Computed values

[r²SCAN] anatase titanium dioxide, Br at an interstitial site (Br_i), at the global minimum of its migration energy profile (remark: not checked against measurements): relaxation volume ΔV_rel of the +1 charge state, Fermi energy at the valence band edge = 14.0 Å3, Ω_rel for q = +1 with EF at the conduction-band minimum = 13.5 Å3